HISS run on (11-20) TiZr2N surface [P63/mmc, No. 194], t_film = 6.3 Å finished: theoretical band gap Eg = 0.0 eV
r2SCAN+SOC run on Al3Ag2Sr [P6/mmm, No. 191] finished: N(E) within ~0.4 eV of EF = 0.262 states/eV per atom
HSE06+D3 run on GaHgTeI [P3m1, No. 156], sheet, 3L finished: theoretical band gap Eg = 1.1 eV
RS-DDH run on Sn2OF5 [C2/m, No. 12], phosphorus at the oxygen position (P(O)), on 1 of 4 sublattice sites finished: theoretical largest Eg near the Fermi energy = 3.811 eV, theoretical HOMO-LUMO energy gap ΔEHL = 3.811 eV, net spin magnetic moment per cell = 1 μ_B, largest atomic spin magnetic moment = 0.559 μ_B
r2SCAN run on NiEu2BaO5 [Immm, No. 71] finished: N(E) within ~0.4 eV of EF = 0.808 states/eV per atom, spin polarisation near the Fermi level = 99.33 %, largest atomic spin magnetic moment = 6.049 μ_B
PBEsol run on InIrO4 [P2/c, No. 13] finished: wavenumber of the lowest-lying optical phonon at the Brillouin zone centre (negative if imaginary) = 116.5 cm^-1
r2SCAN run on Heusler FeCo2Si, magnesium at the iron position (Mg(Fe)), on 1 of 8 sublattice sites finished: N(E) within ~0.4 eV of EF = 0.153 states/eV per atom, spin polarisation near the Fermi level = 84.85 %, net spin magnetic moment per cell = 42 μ_B, largest atomic spin magnetic moment = 3.144 μ_B
G0W0+BSE run on InVO4 [Cmcm] finished: binding energy Eb of the lowest-energy direct exciton = 1.076 eV, excitation energy of the lowest-lying bright excitonic state = 4.623 eV, BSE refractive index at 589 nm = 1.996
HISS run on Mo3S3Se2Te [P1] finished: theoretical largest Eg near the Fermi energy = 1.417 eV, theoretical HOMO-LUMO energy gap ΔEHL = 1.417 eV
PBEsol run on lanthanum oxyorthosilicate [P21/c, No. 14], vanadium at the silicon position, on 1 of 4 sublattice sites finished: theoretical HOMO-LUMO energy gap ΔEHL = 0.324 eV
r2SCAN run on WPtNi [I4mm] finished: N(E) within ~0.2 eV of EF = 0.826 states/eV per atom, average vF = 4.016 10⁵ m/s
HISS+SOC run on K5AuCl4 [C2/m], (010) surface, 6.7 Å film finished: theoretical minimum direct band gap = 3.633 eV
r2SCAN run on (11-20) NiRhRu4 surface [P3m1, No. 156], t_film = 5.3 Å (remark: doubtful) finished: spin polarisation near the Fermi level = 1.00 %, largest atomic spin magnetic moment = 1.391 μ_B
r2SCAN-L run on HfNbS2Te2 [P2/m], sheet, 1 layer (remark: doubtful: it includes the strain energy of another functional's geometry) finished: formation enthalpy = -1.1 eV per atom
r2SCAN run on ZnAg2SiS4 [Pc, No. 7], lead at the silver position (Pb(Ag)) (site 1 of 2), on 1 of 8 sublattice sites finished: cell parameter a = 6.415 Å, cell length b = 6.524 Å, lattice parameter c = 10.26 Å, doped-site bond distance d_avg, averaged over the 4 nearest neighbours = 2.950 Å, change in cell volume per atom = 2.009 %
r2SCAN run on Ta2RuN3 [P-62m], (10-10) surface, 17.7 Å film finished: vacuum work function = 4.8 eV